Simulation summary

r2SCAN+rVV10 gives an Pt monomer on Pt(111) (remark: this method missed its lab check on barriers; the program warned about an electronic state) a hopping diffusion barrier E_hop along the lowest-barrier direction of 0.375 eV. r2SCAN+rVV10 gives a single Ir adatom on TiN(111) with 1 ML of O occupying the sites of the next N layer (remark: this method missed its lab check on barriers; the adatom is metastable, as it's lower once it enters or rearranges the surface; it may sink or react before it hops; an idealized termination) a hopping diffusion barrier E_hop along the lowest-barrier direction of 0.760 eV. DFT-PBEsol predicts that a single Cu adatom on the Cu/Ru(0001) surface alloy with 25% Cu in the top layer (remark: not checked against measurements; the added element's arrangement is assumed) has a hopping diffusion barrier E_hop along the lowest-barrier direction of 0.228 eV. r2SCAN+rVV10 gives a single Ni adatom on one layer of pseudomorphic Ni on Co(0001) (remark: not checked against measurements; the added element's arrangement is assumed) a hopping diffusion barrier E_hop along the lowest-barrier direction of 0.074 eV. r2SCAN+rVV10 predicts that a single ruthenium adatom on W(110) whose surface layer is a quarter Ti (remark: not checked against measurements; the added element's arrangement is assumed) has a hopping diffusion barrier E_hop along the lowest-barrier direction of 1.126 eV. r2SCAN+rVV10 gives a single Co adatom on Cu(111) under 1.5% of biaxial tension (remark: not checked against measurements) a hopping diffusion barrier E_hop along the lowest-barrier direction of 0.043 eV. DFT-PBEsol predicts that an isolated Zn adatom on graphene (remark: the same calculation in r2SCAN+rVV10 missed its lab check on barriers) has a hopping diffusion barrier E_hop along the lowest-barrier direction of 0.007 eV. DFT-PBEsol gives a single molybdenum adatom on Ta(110) whose surface layer is a quarter Ir (remark: not checked against measurements; the added element's arrangement is assumed) a hopping diffusion barrier E_hop along the lowest-barrier direction of 1.562 eV and a surface exchange barrier of 1.337 eV. DFT-PBEsol gives a niobium adatom on molybdenum (110) (remark: the same calculation in r2SCAN+rVV10 missed its lab check on barriers) a hopping diffusion barrier E_hop along the lowest-barrier direction of 0.454 eV. RPBE gives isolated Ru(ads) on biaxially strained Ir(111) (ε = −3%, compressive) (remark: not checked against measurements) a hopping diffusion barrier E_hop along the lowest-barrier direction of 0.186 eV. r2SCAN+rVV10 gives a single Ru adatom on one layer of pseudomorphic Cu on Rh(111) (remark: not checked against measurements; the adatom is metastable, as it's lower once it enters or rearranges the surface; it may sink or react before it hops; it's partly embedded in the top layer; functionals disagree on its spin; the slab's magnetism may be an artefact; the added element's arrangement is assumed) a hopping diffusion barrier E_hop along the lowest-barrier direction of 0.191 eV and a surface exchange barrier of 0.148 eV.